DFT results

When Mg4TeSe3 [R3m] is calculated with strained cells' levels (r²SCAN, without spin-orbit coupling), the electrons' deformation potential is 2.7 eV.
We ran strained cells' levels (r²SCAN, without spin-orbit coupling) on Ba3AlP3 [Cmce] and found that its electrons' deformation potential is 3.2 eV.
When Hg2BeTe3 [Cmc21] is calculated with strained cells' levels (r²SCAN, without spin-orbit coupling), the electrons' deformation potential is 6.2 eV.
When CdBe4Te5 [I-4m2] is calculated with strained cells' levels (r²SCAN, without spin-orbit coupling), the electrons' deformation potential is 2.2 eV.
When chalcopyrite MgSnAs2 (temperature: 900, bands: hse06, carriers: electrons, doping: 19) is calculated with strained cells' levels (r²SCAN, without spin-orbit coupling), the electrons' deformation potential is 4.3 eV.
When Rb2Te3 [Pnma] is calculated with strained cells' levels (r²SCAN, without spin-orbit coupling), the electrons' deformation potential is 1.4 eV.
When YCuTe2 [P3m1] (temperature: 600, bands: hse06, carriers: electrons, doping: 19) is calculated with strained cells' levels (r²SCAN, without spin-orbit coupling), the electrons' deformation potential is 1.2 eV.
We ran strained cells' levels (r²SCAN, without spin-orbit coupling) on Lu3Au3Sb4 [I-43d] and found that its electrons' deformation potential is 1.6 eV.
We ran strained cells' levels (r²SCAN, without spin-orbit coupling) on MgZn2S3 [Cmc21] and found that its electrons' deformation potential is 5.6 eV.
We ran strained cells' levels (r²SCAN, without spin-orbit coupling) on Sc3GaS6 [R3] and found that its electrons' deformation potential is 0.5 eV.
When TlBiS2 [R-3m] is calculated with strained cells' levels (r²SCAN, without spin-orbit coupling), the electrons' deformation potential is 4.1 eV.
When AuScS2 [R-3m] is calculated with strained cells' levels (r²SCAN, without spin-orbit coupling), the electrons' deformation potential is 2.1 eV.